Simulation summary

| Compound | Space group | Case | Functional | Remark | Result |
|---|---|---|---|---|---|
| W3Se5Te | Cm | - | GFN1-xTB (tight binding) | doubtful: it relaxed to a cell whose proportions differ from the given one's by over 8% | harmonic mean of the directional hole effective masses 0.903 m₀ |
| Sr6TeS4Se | C2/m | at 1 GPa | PBEsol | - | harmonic mean of the directional hole effective masses 0.474 m₀ |
| Ga2Al3AsSb4 | Cm | +2% uniaxial strain along [010] | r2SCAN | - | harmonic mean of the directional hole effective masses 0.151 m₀; strain energy 2.984 meV per atom; applied uniaxial stress (σ > 0 for tension) 1.716 GPa |
| Ag2CdGeS3Se | Cm | - | HSE06 | doubtful: two programs disagree under PBEsol | harmonic mean of the directional hole effective masses 0.422 m₀ |
| TeCl | P-1 | - | LDA | - | harmonic mean of the directional hole effective masses 1.823 m₀ |
| Cs4CuAuAs2 | C2/m | - | r2SCAN | - | harmonic mean of the directional hole effective masses 1.060 m₀ |
| alpha-SrSiO3 | - | -1.5% biaxial strain in the (010) plane, other dimensions held | PBEsol | - | harmonic mean of the directional hole effective masses 3.916 m₀; strain energy 4.704 meV per atom; mean in-plane stress (negative in compression) -3.154 GPa |
| C9H7P3 | P-1 | -1% biaxial strain in the (001) plane | r2SCAN+D3(BJ) | - | harmonic mean of the directional hole effective masses 1.985 m₀; strain energy 0.120 meV per atom; mean in-plane stress (negative in compression) -0.197 GPa |
| Au2N2C2SO | Pm | - | LDA | doubtful | harmonic mean of the directional hole effective masses 1.902 m₀ |
| C4H12F4O2Se2Sn2 | P-1 | -1.2% uniaxial strain along [100] | PBEsol+D3(BJ) | doubtful: the cell may not be fully relaxed | harmonic mean of the directional hole effective masses 2.551 m₀ |
| C10H4N2S2 | P-1 | +0.5% biaxial strain in the (010) plane | LDA | - | harmonic mean of the directional hole effective masses 2.118 m₀ |
| C12H12As2S2 | P-1 | at 3 GPa | rVV10 | - | harmonic mean of the directional hole effective masses 1.101 m₀ |
| C18H4F4N4S4 | P-1 | at 3 GPa | LDA | - | harmonic mean of the directional hole effective masses 1.430 m₀ |
| Cd2Hg2Zn4SeS7 | Pm | +3% shear strain between [010] and [001] | PBEsol | - | harmonic mean of the directional hole effective masses 0.250 m₀; strain energy 1.083 meV per atom; τ_shear 0.511 GPa |
| In2Al4As5Sb | P3m1 | on the lattice of In2Al4P5Sb | SCAN+rVV10 | - | harmonic mean of the directional hole effective masses 0.248 m₀ |
| CdZnTe2 | P-4m2 | +3% uniaxial strain along [110] | AM05 | - | harmonic mean of the directional hole effective masses 0.162 m₀ |